Calculations on N at the (20-21)[1-210] symmetric tilt grain boundary in hcp Ru (interstitial, 1.39 solute atoms per nm²) with r²SCAN + Landauer transport (remark: this method missed its lab check on pure metals' clean boundaries; may not be converged) yield an added area-specific resistance vs. the undoped boundary of 0.022 fΩ m², an area-specific resistance of 0.488 fΩ m², a mean electron reflection probability of 42.3 % and a conductance per area from the Landauer formula of 0.8667 ×10¹⁵ S/m².
With PBEsol + Landauer transport, we obtain for the Σ5 (310)[001] symmetric tilt GB in CsCl-type RuAl with Ta on Ru sites (solute coverage of 1.18 nm⁻²) (remark: the same calculation in r2SCAN missed its lab check on pure metals' clean boundaries; may not be converged) an added area-specific resistance vs. the undoped boundary of 0.080 fΩ m², an area-specific resistance of 2.33 fΩ m², a mean electron reflection probability of 75.3 % and a conductance per area from the Landauer formula of 0.3235 ×10¹⁵ S/m².
Calculations on Mg-doped Σ5 (210)[001] symmetric tilt grain boundary in fcc Rh (Rh-site substitution, solute areal density 3.1 nm⁻²) with PBEsol + Landauer transport (remark: the same calculation in r2SCAN missed its lab check on pure metals' clean boundaries; may not be converged) yield an added area-specific resistance vs. the undoped boundary of 0.15 fΩ m², an area-specific resistance of 0.467 fΩ m², a mean electron reflection probability of 52.3 % and a conductance per area from the Landauer formula of 1.118 ×10¹⁵ S/m².
With PBEsol + Landauer transport, we obtain for Ti solute at the bcc Mo Σ3 (110) twist boundary (Mo-site substitution, solute areal density 2.37 nm⁻²) (remark: the same calculation in r2SCAN missed its lab check on pure metals' clean boundaries; the solute hardly binds there; the solute's site lies off the boundary plane; may not be converged) an added area-specific resistance vs. the undoped boundary of 0.080 fΩ m², an area-specific resistance of 0.821 fΩ m², a mean electron reflection probability of 49.6 % and a conductance per area from the Landauer formula of 0.6040 ×10¹⁵ S/m².